When the initial uptake of HfCl4 after the inhibitor HCOOH (100 Pa; a full layer wherever it stays) on uncovered W(110) vs. NH2/NH-terminated amorphous Si3N4 (4.3 and 4.3 per nm² respectively) (precursor pressure at the surface 10 Pa) is calculated with transition-state theory on rev-vdW-DF2//r2SCAN+rVV10 (no better than guessing on published processes) (remark: this method missed its lab check on sticking probabilities; first steps on ideal surfaces, not a film's selectivity; one patch of a glass that a learned potential made; the limits are for a further step that takes 1 s or no time; the slab has a lower form; this approach missed its lab check on selectivity; uptake on Si3N4 may be too high; uptake on W(110) may be too high), the lower bound on log10 of the ratio of uptake rates, W(110) to Si3N4, at 150 °C is -9.2 and the upper limit of log10(R_W(110)/R_Si3N4) for uptake at 150 °C is 8.1.